{"compound": "cubic Mg-Zr-Ir-Ni compound MgZrIrNi", "space_group": "F-43m", "method": "HISS", "average DOS within approximately ±0.2 eV of the Fermi level [states/eV per atom]": 0.507, "⟨vF⟩ [10⁵ m/s]": 5.828, "second-order elastic constant C11 [GPa]": 155.1, "second-order elastic constant C12 [GPa]": 169.9, "second-order elastic constant C44 [GPa]": 81.15}
{"compound": "orthorhombic Al2As2BP", "space_group": "Immm", "method": "GGA-PBEsol", "remark": "without LO-TO splitting", "highest-frequency Γ mode without LO–TO splitting [cm⁻¹]": 356}
{"compound": "monoclinic CsNa2Au3Br6 (cesium sodium gold bromide)", "space_group": "C2/m", "method": "r²SCAN", "electron effective mass m* [m_e]": 0.41}
{"compound": "rhombohedral CoIr3Sb4Te4", "space_group": "R3", "method": "HSE06", "highest Gamma-point phonon wavenumber of the calculated cell [cm⁻¹]": 248.1, "mixing energy relative to IrSbTe and CoSbTe in the P213 structure [meV/atom]": 6.396}